DFT results

PBEsol ΔSCF on r2SCAN+rVV10 geometries run on hydroxylated monoclinic HfO₂(1̄11) surface (2.3 terminal OH/nm², 2.3 bridging OH/nm²), surface Hf atom (bonded to 7 O; 1.8 Å below the adsorbate-free surface's top heavy atom) beside reacted EtCOOH (split into C3H5O2 (on Hf) and H (on O)), coverage 0.76 per nm² (remark: its lab check passed, but had no case like this; its calibration, in a metal, may not carry over; other products may be lower; less sure for a transition metal in a compound) finished: Hf 4f7/2 binding energy (referenced to the vacuum level of the adsorbate-free surface, calibrated to one measured line) = 21.13 eV